DFT results

Formula & System & Theory & Remark & Energy change on moving the solute from a substitutional site in bulk Ru to the segregation site [eV] \\
\hline
hcp-Ru STGB (11$\bar{2}$2)[1$\bar{1}$00] with Ti solute & replacing ruthenium 1.2 Å from the grain-boundary plane, one solute atom for every 0.95 nm² & r²SCAN & this method missed its lab check & -0.13 \\